Calculated properties

* amorphous Si3N4 functionalized with NH2 (4.3/nm²) and NH (4.3/nm²), etch step (*N)2(*NH)SiF + HF(g) + HF(g) → (*N)(*NH)SiF2 + *NH + HF(g) (HF breaking the Si-N back bond (to *N), with a second HF as the proton's relay), Si site with initial bond lengths Si-F 1.61 Å and Si-N 1.70, 1.78, 1.82 Å, breaking the 1.78 Å bond, 1.16 nm² cell: RPBE//r2SCAN+rVV10 (remark: r2SCAN+rVV10 missed its lab check on barriers; a higher saddle may lie on the way; a proton is already shared or passed in the adsorbed state; its edge-sharing tetrahedra may be unusually reactive; one patch of a glass that a learned potential made; one site of one small amorphous model; the surface is metastable, as it has a lower form) activation energy from the adsorbed state 1.65 eV
* otherwise H-terminated Ge(001)-(2×1), reaction Si2Cl6(g) → SiCl3* + SiCl3* (dissociative adsorption) at the two atoms of one dimer (bare Ge and bare Ge), slab model with a 2.56 nm² lateral cell: HSE06-D3(BJ)//r2SCAN+rVV10 (remark: r2SCAN+rVV10 missed its lab check on barriers; a higher saddle may lie on the way; a lower path may exist; other bonds change too) Ea (relative to an intermediate) 2.06 eV, ETS − E(separated reactants) 0.10 eV, reverse activation energy 2.88 eV